Simulation summary

[r2SCAN+rVV10//rev-vdW-DF2] bond-breaking step that turns adsorbed CH₂CHCHC into adsorbed CHCHCHC plus hydrogen adatom on Al/Ni-terminated NiAl(110) (remark: not checked against measurements): energy of reaction with all species adsorbed separately = -0.18 eV
[r2SCAN+rVV10//rev-vdW-DF2] the reaction Al(C2H5)3I* → Al(C2H5)2I* + C2H5* on Al-terminated Al3Ti(110) (remark: this method puts whole depositions too far uphill): energy of reaction with all species adsorbed separately = -0.26 eV
[RPBE//rev-vdW-DF2] reaction Ti(N(CH3)2)(NH)* → Ti(N(CH3)2)* + NH* on N/Ti-terminated TiN(100) (remark: this method puts whole depositions too far uphill): energy of reaction with all species adsorbed separately = 2.23 eV
[r2SCAN+rVV10] amorphous SiCN:H with a hydrogen content of 39 at.% (simulation cell Si₃₆N₂₂C₂₈H₅₄), reaction Si-H + HBr → Si-Br + H2 of one molecule with one Si-H bond, for one typical Si–H bond of length 1.47 Å, with Si bound to 1 H and 3 N and the departing H bound to 1 Si (remark: this method missed its lab check on reaction energies; the glass is a bond-switching model): E(reacted glass) + E(gas-phase by-product) − E(pristine glass) − E(gas-phase reactant) = -0.49 eV
[r2SCAN+rVV10//rev-vdW-DF2] reaction MoCl₅* + Si* → MoCl₄* + SiCl* on Si-terminated tetragonal MoSi₂(112) (remark: this method puts whole depositions too far uphill; the surface itself rearranges): energy of reaction with all species adsorbed separately = -0.07 eV
[HSE06-D3(BJ)//r2SCAN+rVV10] amorphous TiO2 with 4.1 OH per nm², reaction O-H* + Ti(NMe2)4 → O-Ti(NMe2)3* + HNMe2 (Ti(NMe2)4 = tetrakis(dimethylamido)titanium), 1.46 nm² cell (remark: not checked against measurements; one patch of a glass that a learned potential made): reaction energy to the adsorbed products, relative to the separated reactants = -2.61 eV, reaction energy from the separated reactants to the separated products = -2.02 eV, byproduct desorption energy, E_des = 0.58 eV
[optB88-vdW//rev-vdW-DF2] bond-breaking step that turns adsorbed CH₃CNCH₃ into adsorbed CH₃CNCH₂ plus hydrogen adatom on Al/Rh-terminated RhAl(110) (remark: not checked against measurements): energy of reaction with all species adsorbed separately = 0.67 eV
[ωB97M-V//r2SCAN+rVV10] a-Si₂N₂O (NH₂: 1.7 nm⁻², OH: 3.4 nm⁻², NH: 3.4 nm⁻²), reaction N-H* + BCl3 → N-BCl2* + HCl, slab cell with a surface area of 1.18 nm² (remark: not checked against measurements; its edge-sharing tetrahedra may be unusually reactive; one patch of a glass that a learned potential made; the slab has a lower form): reaction energy from the separated reactants to the separated products = -0.51 eV
[r2SCAN+rVV10] clean Mo(110), reaction [C6H5N]H* + Mo(NMe2)4 → [C6H5N]Mo(NMe2)3* + HNMe2 (Mo(NMe2)4 = tetrakis(dimethylamido)molybdenum) at a full inhibitor layer of aniline (bound by aniline → C6H6N* + ½ H2; 2.6 per nm²), less one molecule per cell,, slab cell with a surface area of 1.54 nm² (remark: not checked against measurements): reaction energy to the adsorbed products, relative to the separated reactants = -1.07 eV, reaction energy from the separated reactants to the separated products = -0.78 eV
[r2SCAN+rVV10] clean W(110), reaction MoF6 → MoF5* + F* at a full inhibitor layer of bis(dimethylamino)dimethylsilane (bound by SiMe2(NMe2)2 → SiC4H12N* + C2H6N*; 1.3 per nm²), slab cell with a surface area of 1.48 nm² (remark: not checked against measurements; other bonds change too; the inhibitors move aside, over an unknown barrier): reaction energy to the adsorbed products, relative to the separated reactants = -4.50 eV
[optB88-vdW//r2SCAN+rVV10] a-SiO₂ (4.1 OH/nm²), reaction Mo(cht)(CO)3 → Mo(cht)(CO)2* + CO (Mo(cht)(CO)3 = tricarbonyl(cycloheptatriene)molybdenum) at a full inhibitor layer of (dimethylamino)trimethylsilane (bound by SiMe3(NMe2) + H* → SiC3H9* + C2H7N; 2.8 per nm²), less one molecule per cell,, slab cell with a surface area of 1.45 nm² (remark: not checked against measurements; one patch of a glass that a learned potential made; the slab has a lower form): reaction energy to the adsorbed products, relative to the separated reactants = 0.58 eV, reaction energy from the separated reactants to the separated products = 0.76 eV
[r2SCAN+rVV10//rev-vdW-DF2] loss of one H atom from adsorbed CH₃CH(CH₃)NCHCNC(CH₂)CH₃ to the Ni(111) surface, leaving CH₃CH(CH₃)NCHCNC(CH₂)CH₂* and H* (remark: not checked against measurements; its magnetic state may differ from rev-vdW-DF2's): energy of reaction with all species adsorbed separately = -0.10 eV